Calculated properties

Task: estimate the binary-encounter-Bethe (BEB) theory on G0W0 levels//ωB97X-D3(BJ) result for gaseous PdCpF (name: (cyclopentadienyl)fluoropalladium) (remark: not checked against measurements; a ground state's spin is unsure).
Answer: total electron-impact ionization cross section at 10 eV 0.249 Å², total electron-impact ionization cross section at 12 eV 1.02 Å², total electron-impact ionization cross section at 15 eV 2.82 Å², total electron-impact ionization cross section at 20 eV 6.56 Å², total electron-impact ionization cross section at 30 eV 12.2 Å² and total electron-impact ionization cross section at 50 eV 17.1 Å²